Computed values

D88 Zr<sub>5</sub>Si<sub>3</sub>, (0001) slab | RPBE | RPBE-calculated hydrogen adsorption energy ΔE_H*: -1.31 eV | RPBE-calculated chlorine adsorption energy ΔE_Cl*: -2.61 eV | ΔE_H* − ΔE_Cl* (RPBE): 1.30 eV
Pd6S in P-31c | RPBE | RPBE-calculated hydrogen adsorption energy ΔE_H*: -0.53 eV
YNiBiO in P4/nmm, No. 129, (001) slab | RPBE | RPBE-calculated hydrogen adsorption energy ΔE_H*: -0.72 eV
SrNi<sub>3</sub>Ge<sub>2</sub> in P6<sub>3</sub>/mmc, No. 194, (0001) slab | RPBE | RPBE-calculated hydrogen adsorption energy ΔE_H*: -0.69 eV
Ta<sub>2</sub>Nb<sub>3</sub>C<sub>4</sub> in C2/m, No. 12, (31-2) slab | RPBE | RPBE-calculated hydrogen adsorption energy ΔE_H*: -0.42 eV
Ti<sub>4</sub>Mo<sub>2</sub>Si<sub>5</sub> in Ibam, No. 72, (001) slab | RPBE | RPBE-calculated hydrogen adsorption energy ΔE_H*: -0.72 eV | ΔE_OH* (RPBE): -2.059 eV | RPBE adsorption energy of H relative to that of OH: 1.34 eV
Pb<sub>4</sub>GeTe<sub>5</sub> in R-3m, No. 166, (10-110) slab | RPBE | RPBE-calculated hydrogen adsorption energy ΔE_H*: 0.88 eV
monoclinic As<sub>2</sub>Se<sub>3</sub> in P2<sub>1</sub>/c, No. 14, (010) slab | RPBE | RPBE-calculated hydrogen adsorption energy ΔE_H*: 0.93 eV
Hf4ON in P21/c, (100) surface | RPBE | RPBE-calculated hydrogen adsorption energy ΔE_H*: -0.92 eV
Zr<sub>4</sub>N in Cmce, No. 64, (010) slab | RPBE | RPBE-calculated hydrogen adsorption energy ΔE_H*: -0.911 eV
Ti<sub>5</sub>Ga<sub>3</sub>Al in P6<sub>3</sub>/mcm, No. 193, (10-10) slab, slab: large | RPBE | RPBE-calculated hydrogen adsorption energy ΔE_H*: -1.115 eV
TiPdGe in Pnma, No. 62, (210) slab | RPBE | RPBE-calculated hydrogen adsorption energy ΔE_H*: -0.37 eV
CuBeGaSe<sub>3</sub> in Cc, No. 9, (010) slab | RPBE | RPBE-calculated hydrogen adsorption energy ΔE_H*: 0.58 eV
Nd<sub>2</sub>Zn<sub>2</sub>Te in R-3m, No. 166, (01-15) slab | RPBE | RPBE-calculated hydrogen adsorption energy ΔE_H*: -0.61 eV
GdCo<sub>4</sub>Sn<sub>6</sub> in I-42m, No. 121, (001) slab | RPBE | RPBE-calculated hydrogen adsorption energy ΔE_H*: -0.52 eV | ΔE_OH* (RPBE): -0.58 eV | RPBE adsorption energy of H relative to that of OH: 0.06 eV
full-Heusler Co<sub>2</sub>TiSn, (110) slab | RPBE | RPBE-calculated hydrogen adsorption energy ΔE_H*: -0.715 eV
γ-Ti<sub>3</sub>O<sub>5</sub> in C2/c, No. 15, (10-1) slab, slab: large | RPBE | RPBE-calculated hydrogen adsorption energy ΔE_H*: -0.69 eV
Fe<sub>3</sub>Co<sub>4</sub>Ge in Im-3m, No. 229, (110) slab | RPBE | RPBE-calculated hydrogen adsorption energy ΔE_H*: -0.55 eV | RPBE-calculated nitrogen adsorption energy ΔE_N*: -0.62 eV | ΔE_H* − ΔE_N* (RPBE): 0.08 eV
corundum-type Ti2O3 in R-3c, (01-12) surface | RPBE | RPBE-calculated hydrogen adsorption energy ΔE_H*: 0.071 eV
BaAu3Si in I4mm, (112) surface | RPBE | RPBE-calculated hydrogen adsorption energy ΔE_H*: -0.46 eV | ΔE_OH* (RPBE): -0.91 eV | RPBE adsorption energy of H relative to that of OH: 0.46 eV
Zr<sub>4</sub>N<sub>5</sub> in C2/m, No. 12, (201) slab, slab: large | RPBE | RPBE-calculated hydrogen adsorption energy ΔE_H*: -0.39 eV
Ta<sub>2</sub>S<sub>3</sub> in P2<sub>1</sub>/m, No. 11, (10-1) slab | RPBE | RPBE-calculated hydrogen adsorption energy ΔE_H*: 0.27 eV | ΔE_OH* (RPBE): -0.38 eV | RPBE adsorption energy of H relative to that of OH: 0.65 eV
Mn<sub>2</sub>Fe<sub>3</sub>Ga<sub>3</sub> in Pmmm, No. 47, (001) slab | RPBE | RPBE-calculated hydrogen adsorption energy ΔE_H*: 0.07 eV | RPBE-calculated nitrogen adsorption energy ΔE_N*: 0.14 eV | ΔE_H* − ΔE_N* (RPBE): -0.06 eV
Zr2Si in I4/mcm | RPBE | RPBE-calculated hydrogen adsorption energy ΔE_H*: -0.938 eV